Q: What does DFT-HSE06 give for FeNbP (F-43m) (constrained to the NbFeAs lattice)?
A: The calculated lowest direct bandgap is 2.129 eV and the largest on-site spin moment is 0.000 μ_B.

Q: What does AM05 give for AgAl4Si (P4/mmm)?
A: The mean atomic volume is 18 Å³ per atom.